amorphous InGaZnO₄ quenched at 3 K/ps, O atom (neighbours Ga at 1.82 Å (which has 4 O), Ga at 1.83 Å (4 O), Zn at 2.00 Å (4 O)), sample 7, generated by quenching, no defect introduced by r²SCAN (remark: not checked against measurements; a learned potential made the glass) → initial-state O 1s binding-energy shift (relative to its element's mean in the defect-free film) 0.32 eV